Calculated properties

[GGA-PBEsol] Ga2AlN3 (P3m1), (0001)-plane biaxial strain: -0.75%: lattice constant a = 3.135 angstrom, unit-cell parameter c = 15.43 angstrom, ρ_calc = 5.274 g/cm3, average nearest-neighbor distance = 1.914 angstrom, shortest Al nearest-neighbour distance = 1.895 angstrom, largest Al–ligand distance in the first coordination shell = 1.905 angstrom
[vdW-DF] ZrO2 (P42/nmc): lowest optical phonon frequency at Γ (imaginary shown as negative) = 25.24 cm^-1